Within HSE06, the O-decorated V_N near the interface between Si₃N₄ and the polar Al₀.₂₅Ga₀.₇₅N surfaces (interface 1, a-Si₃N₄ on the metal face of Al₀.₂₅Ga₀.₇₅N(0001), 1.2 Å into the Si₃N₄) (remark: one site in one model; shallow levels aren't counted) is found to have a stable charge across the gap of Al0.25Ga0.75N of 1 e.